tetragonal Ta₂NbAl₅ [I4/mmm] | r2SCAN | ΔEf: -0.3 eV per atom
triclinic CaGe₂O₅ | AM05 (remark: doubtful: it includes the strain energy of another functional's geometry) | ΔEf: -2.0 eV per atom
rhombohedral Sc₂AsSb [R3̄m] | SevenNet-l3i5 (machine-learned potential) | ΔEf: -1.1 eV per atom
monoclinic PbBe₂ZnSe₄ [Pm] | PBEsol | ΔEf: -0.5 eV per atom